Simulation summary

## ordered ZnS0.5Se0.25Te0.25 (#82)
DD-RSH-CAM results
strong optical absorption onset E_onset at 10 μm⁻¹: 4.064 eV
optical reflectance for 589 nm light: 18.95 %
n(589 nm): 2.542
k at 589 nm: 0.000
n(193 nm): 3.167
k at 193 nm: 1.988